Calculated properties

Na2AlFeO4 (space group P2/m)
functional: hybrid DFT (HSE06)
theoretical band gap E_g: 3.43 eV